{"compound": "TiTaSi4", "space_group": "Pmma", "system": "(100) surface, 7.1 Å film", "method": "PW91", "remark": "doubtful: it includes the strain energy of another functional's geometry", "surface energy [J/m2]": 1.4}
{"compound": "Cd2STe(11-20)", "space_group": "R3m, No. 160", "system": "4.4 Å thick film", "method": "LDA", "surface energy [J/m2]": 0.3}
{"compound": "FeB-type HfSi(001)", "space_group": "Pnma, No. 62", "system": "7.9 Å thick film", "method": "PBE", "surface energy [J/m2]": 2.3}
{"compound": "cotunnite-type CaH2(100)", "space_group": "Pnma, No. 62", "system": "14.8 Å thick film", "method": "PBE+D3", "remark": "doubtful: it includes the strain energy of another functional's geometry", "surface energy [J/m2]": 0.8}